MS2 predicts that W2TaMo [Ama2] (remark: doubtful: it includes the strain energy of another functional's geometry) has a mixing enthalpy with respect to Ama2 WMo and Ama2 WTa of 8.322 meV per atom.